monoclinic HfO2 (P21/c, #14), F–Al defect pair (FO–AlHf), charge +1, spin 1/2, on the O site with 3 Hf at a mean 2.08 Å, about C1 symmetry, nucleus: O with 3 Hf at 2.05 to 2.15 Å, 2.67 Å from the atom with the most spin by hybrid DFT (HSE06) (remark: a lower, rearranged state exists; the sign means little, as η is near 1) -> quadrupole coupling eQVzz/h of ¹⁷O 0.61 MHz, field-gradient asymmetry η 0.96
α-quartz SiO2 (P3221, #154), interstitial Ir (Ir_i), charge +1, spin 1, about C2 symmetry, nucleus: O with 2 Si at 1.62 to 1.64 Å, 2.58 Å from the atom with the most spin, mean of 2 alike by r2SCAN on HSE06 geometries -> quadrupole coupling eQVzz/h of ¹⁷O -5.11 MHz, net spin on the atom (in its Voronoi cell) 0.061 electrons